Simulation summary

crystal	case	functional	remark	result
V_P close to the coherent In0.5Ga0.5P/GaAs(001) heterointerface, In0.5Ga0.5P strained to GaAs	0.7 Å into the In0.5Ga0.5P from interface 1, at a site bonded to 3 Ga + 1 In	HSE06	one site in one model; one charge is only metastable; this method missed its lab check; includes rebonding	Franck–Condon (vertical) charge transition level, +2 → +1, above the GaAs valence band edge 0.21 eV; energy gained by relaxing the defect in charge state +1 from the geometry of charge state +2 0.69 eV; total mass-weighted displacement, +2/+1 9.1 amu^½ Å
As substituting for Ga near the interface of HfO2 on GaAs(110)	1.1 Å into the GaAs from interface 2, the lower (110) face of GaAs against HfO2, at a site bonded to 3 As + 1 O	HSE06	one site in one model; one charge is only metastable; includes a wider rearrangement of the stack; the defect moves or rebonds away from this site; not converged with the cell's size; this method missed its lab check; includes rebonding	Franck–Condon (vertical) charge transition level, -3 → -4, above the GaAs valence band edge 1.96 eV; energy gained by relaxing the defect in charge state -4 from the geometry of charge state -3 0.51 eV; Franck–Condon (vertical) charge transition level, -4 → -3, above the GaAs valence band edge 0.94 eV; energy gained by relaxing the defect in charge state -3 from the geometry of charge state -4 0.51 eV; total mass-weighted displacement, -3/-4 5.7 amu^½ Å